intermetallic Ag5Au2 (space group C2/m, No. 12), biaxially strained by -1% in the (100) plane by DFT-PBEsol -> electronic DOS in a window of about ±0.2 eV centered on the Fermi energy 0.268 states/eV per atom, E(ε) − E(0) 1.748 meV atom⁻¹, average in-plane stress (σxx + σyy)/2 (tensile > 0) -1.574 GPa